DFT results

Task: estimate the GGA-PBEsol result for wurtzite GaN with Zn on 8.33% of the cation sites and Si on 8.33% of the cation sites ((0001) film at -2% biaxial strain, one quasi-random Ga40Zn4Si4N48 cell) (remark: the same calculation in r2SCAN+rVV10 missed its lab check).
Answer: electronic dielectric constant in the basal plane 5.68 and high-frequency dielectric constant parallel to the c axis 6.06

Q: What does HSE give for wurtzite GaN with hafnium substituted on 18.8% of cation sites and a compensating cation-vacancy concentration of 6.25% of cation sites (stress-free, one quasi-random Ga36Hf9N48 cell) (remark: the same calculation in r2SCAN+rVV10 missed its lab check)?
A: The electronic dielectric constant in the basal plane is 5.34 and the high-frequency dielectric constant parallel to the c axis is 5.50.

Q: What does HSE give for wurtzite AlN with Be on 12.5% of the cation sites and Si on 12.5% of the cation sites (stress-free, one quasi-random Al36Be6Si6N48 cell) (remark: the same calculation in r2SCAN+rVV10 missed its lab check)?
A: The electronic dielectric constant in the basal plane is 4.20 and the high-frequency dielectric constant parallel to the c axis is 4.39.

Task: estimate the r²SCAN result for calcium-doped wurtzite ZnO (25% of cation sites) ((0001) film at -3% biaxial strain, one quasi-random Zn36Ca12O48 cell) (remark: the same calculation in r2SCAN+rVV10 missed its lab check).
Answer: electronic dielectric constant in the basal plane 3.87 and high-frequency dielectric constant parallel to the c axis 3.98

Q: What does GGA-PBEsol give for (Li, Ti)-codoped w-GaN with Li on 12.5% and Ti on 25% of cation sites (stress-free, one quasi-random Ga30Ti12Li6N48 cell) (remark: the same calculation in r2SCAN+rVV10 missed its lab check)?
A: The electronic dielectric constant in the basal plane is 6.65 and the high-frequency dielectric constant parallel to the c axis is 7.10.

Task: estimate the DFT-LDA result for (Ca, Zr)-codoped w-AlN with Ca on 8.33% and Zr on 8.33% of cation sites ((0001) film at +2% biaxial strain, one quasi-random Al40Ca4Zr4N48 cell) (remark: the same calculation in r2SCAN+rVV10 missed its lab check).
Answer: electronic dielectric constant in the basal plane 5.08 and high-frequency dielectric constant parallel to the c axis 5.33

Q: What does r²SCAN give for (Mg, Hf)-codoped w-AlN with Mg on 16.7% and Hf on 16.7% of cation sites ((0001) film at 0% biaxial strain, one quasi-random Al32Mg8Hf8N48 cell) (remark: the same calculation in r2SCAN+rVV10 missed its lab check)?
A: The electronic dielectric constant in the basal plane is 4.74 and the high-frequency dielectric constant parallel to the c axis is 4.99.

Task: estimate the r2SCAN+rVV10 result for magnesium-doped wurtzite ZnO (50% of cation sites) ((0001) film at -3% biaxial strain, one quasi-random Zn24Mg24O48 cell) (remark: this method missed its lab check).
Answer: electronic dielectric constant in the basal plane 3.38 and high-frequency dielectric constant parallel to the c axis 3.50

Task: estimate the GGA-PBEsol result for wurtzite AlN with Mg on 12.5% of the cation sites and Hf on 12.5% of the cation sites, with the dopants filling whole columns along c (stress-free, Al36Mg6Hf6N48 cell) (remark: the same calculation in r2SCAN+rVV10 missed its lab check).
Answer: electronic dielectric constant in the basal plane 4.98 and high-frequency dielectric constant parallel to the c axis 5.26

Q: What does r2SCAN+rVV10 give for wurtzite Al0.75Sc0.25N with Zn on 2.08% of the cation sites and Hf on 2.08% of the cation sites (stress-free, one quasi-random Al34Sc12HfZnN48 cell) (remark: this method missed its lab check)?
A: The electronic dielectric constant in the basal plane is 4.89 and the high-frequency dielectric constant parallel to the c axis is 5.11.

Task: estimate the DFT-LDA result for wurtzite ZnO with Si on 2.08% of the cation sites and compensating vacancies on 2.08% of the cation sites (stress-free, one quasi-random Zn46SiO48 cell) (remark: the same calculation in r2SCAN+rVV10 missed its lab check).
Answer: electronic dielectric constant in the basal plane 4.90 and high-frequency dielectric constant parallel to the c axis 4.98

Task: estimate the GGA-PBEsol result for (Li, Hf)-codoped w-AlN with Li on 8.33% and Hf on 16.7% of cation sites (stress-free, one quasi-random Al36Hf8Li4N48 cell) (remark: the same calculation in r2SCAN+rVV10 missed its lab check).
Answer: electronic dielectric constant in the basal plane 5.20 and high-frequency dielectric constant parallel to the c axis 5.49

Q: What does GGA-PBEsol give for wurtzite Al0.75Sc0.25N with Hf on 6.25% of the cation sites and compensating vacancies on 2.08% of the cation sites (stress-free, one quasi-random Al32Sc12Hf3N48 cell) (remark: the same calculation in r2SCAN+rVV10 missed its lab check)?
A: The electronic dielectric constant in the basal plane is 5.43 and the high-frequency dielectric constant parallel to the c axis is 5.81.

Task: estimate the GGA-PBEsol result for wurtzite Al0.75Sc0.25N with Ga on 8.33% of the cation sites ((0001) film at +3% biaxial strain, one quasi-random Al32Sc12Ga4N48 cell) (remark: the same calculation in r2SCAN+rVV10 missed its lab check).
Answer: electronic dielectric constant in the basal plane 5.39 and high-frequency dielectric constant parallel to the c axis 5.72

Q: What does r2SCAN+rVV10 give for hexagonal wurtzite GaN containing scandium on 33.3% of cation sites, arranged as whole columns along [0001] (stress-free, Ga32Sc16N48 cell) (remark: this method missed its lab check)?
A: The electronic dielectric constant in the basal plane is 5.78 and the high-frequency dielectric constant parallel to the c axis is 5.84.

Q: What does GGA-PBEsol give for wurtzite GaN with Be on 16.7% of the cation sites and Ti on 16.7% of the cation sites (stress-free, one quasi-random Ga32Be8Ti8N48 cell) (remark: the same calculation in r2SCAN+rVV10 missed its lab check)?
A: The electronic dielectric constant in the basal plane is 6.49 and the high-frequency dielectric constant parallel to the c axis is 6.83.

Q: What does DFT-LDA give for (Ca, Sn)-codoped w-AlN with Ca on 4.17% and Sn on 4.17% of cation sites (stress-free, one quasi-random Al44Ca2Sn2N48 cell) (remark: the same calculation in r2SCAN+rVV10 missed its lab check)?
A: The electronic dielectric constant in the basal plane is 4.65 and the high-frequency dielectric constant parallel to the c axis is 4.87.

Q: What does DFT-LDA give for scandium-doped wurtzite AlN (27.1% of cation sites) ((0001) film at +1% biaxial strain, one quasi-random Al35Sc13N48 cell) (remark: the same calculation in r2SCAN+rVV10 missed its lab check)?
A: The electronic dielectric constant in the basal plane is 5.22 and the high-frequency dielectric constant parallel to the c axis is 5.50.

Q: What does r2SCAN+rVV10 give for yttrium-doped wurtzite AlN (16.7% of cation sites) ((0001) film at +3% biaxial strain, one quasi-random Al40Y8N48 cell) (remark: this method missed its lab check)?
A: The electronic dielectric constant in the basal plane is 4.78 and the high-frequency dielectric constant parallel to the c axis is 4.89.

Task: estimate the r2SCAN+rVV10 result for (Ca, Zr)-codoped w-Al0.75Sc0.25N with Ca on 4.17% and Zr on 4.17% of cation sites (stress-free, one quasi-random Al32Sc12Zr2Ca2N48 cell) (remark: this method missed its lab check).
Answer: electronic dielectric constant in the basal plane 5.01 and high-frequency dielectric constant parallel to the c axis 5.23

Q: What does r2SCAN+rVV10 give for wurtzite Zn0.67Mg0.33O with yttrium substituted on 12.5% of cation sites and a compensating cation-vacancy concentration of 6.25% of cation sites (stress-free, one quasi-random Zn23Mg16Y6O48 cell) (remark: this method missed its lab check)?
A: The electronic dielectric constant in the basal plane is 3.58 and the high-frequency dielectric constant parallel to the c axis is 3.61.

Task: estimate the r2SCAN+rVV10 result for wurtzite Al0.75Sc0.25N with silicon substituted on 6.25% of cation sites and a compensating cation-vacancy concentration of 2.08% of cation sites ((0001) film at -3% biaxial strain, one quasi-random Al32Sc12Si3N48 cell) (remark: this method missed its lab check).
Answer: electronic dielectric constant in the basal plane 4.78 and high-frequency dielectric constant parallel to the c axis 5.02

Q: What does GGA-PBEsol give for wurtzite AlN with Ca on 8.33% of the cation sites and Hf on 8.33% of the cation sites ((0001) film at +1% biaxial strain, one quasi-random Al40Ca4Hf4N48 cell) (remark: the same calculation in r2SCAN+rVV10 missed its lab check)?
A: The electronic dielectric constant in the basal plane is 5.03 and the high-frequency dielectric constant parallel to the c axis is 5.31.

Task: estimate the r²SCAN result for wurtzite ZnO with Na on 4.17% of the cation sites and Al on 4.17% of the cation sites (stress-free, one quasi-random Zn44Na2Al2O48 cell) (remark: the same calculation in r2SCAN+rVV10 missed its lab check).
Answer: electronic dielectric constant in the basal plane 4.13 and high-frequency dielectric constant parallel to the c axis 4.19